According to DFT (r2SCAN), RhAgCaH6 (F-43m) has a lattice constant a of 7.011 Å.
At the DFT (PBEsol) level, MgS (Cm) shows a hole mass (harmonic mean over directions) of 0.714 m_e.
At the N12 level, a neutral Sn vacancy (next to 3 Si and 1 Sn) in SiSn (P2/m) (24-atom cell) shows a density of states within about 0.4 eV of the Fermi level of 0.261 states/eV per atom.
At the DFT (r2SCAN) level, Ru replacing Co (Ru_Co) (site 1 of 5) in Co5Fe3 (P4mm) (1 in 20) shows a lattice constant a of 2.826 Å, a lattice constant c of 11.42 Å, a mean distance from the doped site to its 8 nearest neighbours of 2.502 Å and a change in volume per atom of 1.080 %.
At the hybrid DFT (HSE06) level, a neutral vacant Au site (Va_Au) in BiAuSr2 (P4/mmm) (32-atom cell, from the pure elements) (remark: doubtful: it includes the strain energy of another functional's geometry) shows a formation energy of 0.69 eV.
According to r2SCAN+rVV10, NiPd4Fe3 (C2/m) has a density of states within about 0.4 eV of the Fermi level of 0.645 states/eV per atom, a spin polarisation near the Fermi level of -61.25 % and a largest spin moment on one atom of 3.481 μB.
At the DFT (r2SCAN) level, HfVO4 (Pmmm) shows a formation energy of -3.09 eV/atom.
At the DFT (PBEsol) level, TlLaIn2Cl6 (R3) (remark: doubtful) shows a lattice constant c of 19.00 Å.
According to DFT (PBEsol), a (010)-oriented WYN3 surface (C2/m) (3.6 Å film) has an ionization energy of 5.17 eV.
According to rSCAN, Al2SiSe (I-42d) has a volume of 23.4 Å³/atom.
According to HSE12s, Y3Sb2S (P-3m1) has a calculated band gap of 0.00 eV.
According to hybrid DFT (HSE06), a (11-20) film of CuO2Br (about 9 Å thick (on the ordered crystal's own axes), with Ag for the outermost Cu) has a density of states within about 0.2 eV of the Fermi level of 0.384 states/eV per atom.
At the DFT (PBEsol) level, Ge replacing Ni (Ge_Ni) (site 4 of 4) in Ni4Co3Fe8Mn (P4mm) (12.5% Ge) (remark: doubtful) shows a density of states within about 0.4 eV of the Fermi level of 1.196 states/eV per atom, a spin polarisation near the Fermi level of -6.44 %, a net spin moment of the cell of 43.2 μB and a largest spin moment on one atom of 2.563 μB.
According to DFT (r2SCAN), Li replacing Mg (Li_Mg) in Ag3AuMg (C2/c) (1 in 6) has a substitution energy of 0.10 eV.
According to DFT (PBEsol), a (001)-oriented PtSbAs surface (P2_1/c) (9.4 Å film) has a surface energy of 0.88 J/m2.
At the DFT (r2SCAN) level, Co substituting for Pt (14-fold site) in CaSc2Pt3 (P4/mmm) (1 in 12) shows a density of states within about 0.4 eV of the Fermi level of 0.506 states/eV per atom.